compound & symmetry & functional & result \\
\hline
La-Y-Sc compound LaYSc3 & C2/m, No. 12 & r2SCAN & La-5d N(EF) per eV per La atom 1.10; La-4f N(EF) per eV per La atom 0.19; Y-4d N(EF) per eV per Y atom 0.99; Sc-3d N(EF) per eV per Sc atom 1.33 \\
Sc-Hf-Ni compound ScHfNi4 & F-43m, No. 216 & r2SCAN & Sc-3d N(EF) per eV per Sc atom 0.49; Hf-5d N(EF) per eV per Hf atom 0.60; Ni-3d N(EF) per eV per Ni atom 0.50 \\
C3N & Cmmm, No. 65 & r2SCAN+rVV10 & C-2p N(EF) per eV per C atom 0.005; N-2p N(EF) per eV per N atom 0.00 \\
Sr2Au6GeSi & Pmmn, No. 59 & r2SCAN & Sr-4d N(EF) per eV per Sr atom 0.52; Au-5d N(EF) per eV per Au atom 0.064; Ge-4s N(EF) per eV per Ge atom 0.098; Ge-4p N(EF) per eV per Ge atom 0.29; Si-3p N(EF) per eV per Si atom 0.32 \\